At the r2SCAN+rVV10 level, Sc-doped wurtzite AlN with Sc on 4.17% of cation sites (zero stress, one Al₄₆Sc₂N₄₈ special quasirandom structure (SQS)) shows a basal-plane static dielectric constant at fixed strain of 7.97 and a static dielectric tensor component ε33 at fixed strain of 9.52.